{"formula": "monoclinic Cs3K2VF9", "sg": "C2/m", "xc": "r2SCAN+U shifted to the HSE06 gap", "direct-transition absorption onset at α = 1 × 10⁴ cm⁻¹ [eV]": 4.24, "calculated absorption threshold measured from the band-gap energy [eV]": 0.84, "direct-transition absorption onset at α = 10 × 10⁴ cm⁻¹ [eV]": 6.59, "absorption coefficient at 589 nm from direct transitions [per μm]": 0.00, "photovoltaic efficiency limit of a 0.5 μm film from direct optical transitions [%]": 0.1}